Simulation summary

A sheet of AgGaSSe (using the InGaSSe cell parameters) was studied in BLYP, where its density of states within about 0.2 eV of the Fermi level equals 0.731 states/eV per atom.

Within DFT (LDA), gold(II) fluoride (Pbca, No. 61) (remark: doubtful) is found to have an energy of formation of -0.95 eV per atom.

Within MACE-MPA-0 (machine-learned potential), ScAlO3 (R3c) is found to have a shear modulus (Hill average) of 102.8 GPa, a Young's modulus (Hill average) of 259.1 GPa, an elastic constant C11 of 367.7 GPa, an elastic constant C12 of 159.9 GPa, an elastic constant C13 of 91.53 GPa and an elastic constant C33 of 249.1 GPa. Experiment gives ScAlO3 (perovskite, Pnma) a shear modulus of 140 GPa (isotropic aggregate).

Zr2TiVSi4 (Pmm2) (at 12 GPa) was studied in DFT-r2SCAN, where its longest distance from V to its first shell of neighbours equals 2.503 Å and its change in volume equals -7.539 %.

rutile germanium(IV) oxide (P4$_2$/mnm, No. 136) ((100) in-plane biaxial strain of +2%) was studied in DFT-PBE (remark: doubtful), where its calculated smallest direct gap equals 0.927 eV. In the lab, unstrained GeO2 (rutile, P42/mnm) shows a band gap of 4.6 eV.

Within SevenNet-0 (machine-learned potential), Mo6PtAl (P-4m2) (+1.5% uniaxial strain along [100]) is found to have a volume of 15.7 Å³ per atom.

ScGa$_2$AlN$_4$ (P3m1, No. 156) (at 8 GPa) was studied in WC, where its volume equals 11.6 Å³ per atom.

W$_3$Pt (Pm$\bar{3}$m, No. 221) was studied in EAM (force field), where its bulk modulus equals 173 GPa.

MgZnSSe (P3m1, No. 156) was studied in optB88-vdW (remark: doubtful: it includes the strain energy of another functional's geometry), where its energy of formation equals -1.13 eV per atom.

Within r2SCAN+D3(BJ), Mo3ReS8 (Imm2, orthorhombic) (-2% biaxial strain in the (010) plane) is found to have a lattice constant a of 3.100 Å, a lattice constant b of 24.83 Å, a lattice constant c of 5.392 Å, a density of 5.845 g/cm³, a mean distance to the nearest neighbour of 2.382 Å and a shortest distance from Mo to its first shell of neighbours of 2.386 Å.

Within DFT-PBEsol, a sheet of Bi$_3$TiTe$_6$ is found to have a density of states within about 0.2 eV of the Fermi level of 0.529 states/eV per atom and a largest spin moment on one atom of 0.813 μB.

Within DFT-r2SCAN, stannite Cu2CoSiS4 (+1.6% biaxial strain in the (001) plane, other dimensions held) is found to have a net moment of 0.00 μB per atom.